crystal & space group & theory & states at the Fermi level [per eV per atom] \\
\hline
orthorhombic Ca1 Rh1 Sr3 & Ima2 & DFT (r2SCAN) & 0.58 \\
rhombohedral Cu3 F7 Zn1 & R3m & r2SCAN+U & 0.34 \\
Ni7AlSi2 & I4/mmm & DFT (r2SCAN) & 0.36 \\
monoclinic Ca3 Pd2 Sn3 & C2/m & DFT (r2SCAN) & 0.44 \\
orthorhombic Cd2 Rb5 Tl11 & Amm2 & DFT (r2SCAN) & 0.25 \\
orthorhombic Ir1 La5 Si2 & Pnma & DFT (r2SCAN) & 0.65 \\
monoclinic Mo4 V4 W3 & C2/m & DFT (r2SCAN) & 0.51 \\
tetragonal Mg1 Mn4 Pd15 & P4/mmm & DFT (r2SCAN) & 0.83 \\
tetragonal As2 Ba1 Ir1 Rh1 & I-4m2 & DFT (r2SCAN) & 0.53 \\
tetragonal Fe1 Nb1 Pd6 & P4/mmm & DFT (r2SCAN) & 0.32 \\
hexagonal Ru3 Sb2 Sc3 Si1 & P-62m & DFT (r2SCAN) & 0.28 \\
monoclinic Ag1 Au5 Sn6 & C2/m & DFT (r2SCAN) & 0.38 \\
monoclinic In2 Mg1 Ni2 & P2$_1$/m & DFT (r2SCAN) & 0.55 \\
tetragonal Cu2 Rh1 Zr1 & I-4m2 & DFT (r2SCAN) & 0.43 \\
rhombohedral Ba3 In1 Pd8 & R3m & DFT (r2SCAN) & 0.40 \\
orthorhombic Co3 Se8 Ta2 & Pbam & DFT (r2SCAN) & 0.20 \\